Simulation summary

| Crystal | Symmetry | System | Theory | Remark | Highest optical phonon frequency at Γ [cm^-1] |
|---|---|---|---|---|---|
| Cu3Se2TaTe2 | Cmm2 | - | PET-OMAD-S (machine-learned potential) | without LO-TO splitting | 267 |
| FeZn | Pm-3m | - | HSE06 | without LO-TO splitting | 232 |
| Al2CdTe4 | P4/nbm | - | optPBE-vdW | without LO-TO splitting | 332 |
| CaO8TeZr2 | Cmmm | (001) in-plane biaxial strain of -1.5% | r2SCAN | without LO-TO splitting | 822 |